Crystal; Case; Functional; Remark; Result
gaseous WOS2; name: oxodisulfidotungsten; ωB97M-V without VV10//ωB97X-D3(BJ); not checked against measurements; α_iso (static, electronic) 12.9 Å^3
amorphous In-Ga-O with In:Ga = 1:2; O atom (bonded to 1 In and 2 Ga at 1.82 to 2.18 Å), defect-free, quenched sample 1; r2SCAN with semicore states; "such values missed their lab check; a learned potential made the glass"; ¹⁷O NMR quadrupolar coupling parameter C_Q 4.45 MHz
Si(100)-(2×1), with one H on each dimer atom; "C atom (in C5H13O2Si; bonded to 3 H and C) of the adsorbed product of the step Si-H* + Si(nPr)(OMe)3 → Si-Si(nPr)(OMe)2* + MeOH, coverage 0.85 per nm²"; r2SCAN ΔSCF on r2SCAN+rVV10 geometries; "its lab check passed, but had no case like this; the product may have lower forms"; BE(C 1s) relative to E_vac of the surface prior to adsorption (single-line experimental calibration) 289.62 eV
amorphous In-Ga-Zn-O (In:Ga:Zn = 1:2:1); "O atom (bonded to 2 In and 1 Ga; 2.57 Å from the defect) at an O vacancy holding two H (charge 0; as two H on metals; the missing O was bonded to 1 In, 2 Ga and 1 Zn; nearest metals Ga at 1.8 Å, Ga at 2.1 Å, In at 2.1 Å, Zn at 2.6 Å and Zn at 3.6 Å)"; HSE06 on r2SCAN geometries; "such values missed their lab check; a learned potential made the glass"; ¹⁷O NMR quadrupolar coupling parameter C_Q 5.34 MHz